Calculated properties

Task: estimate the HSE06 at r2SCAN's lattice result for the S-Ga pair (SAs–GaAs) in GaAs (q = 0, point group Cs).
Answer: average distance between the defect S and its 4 neighbouring Ga atoms in a supercell of 64 lattice sites sampled at a single k-point 2.479 angstrom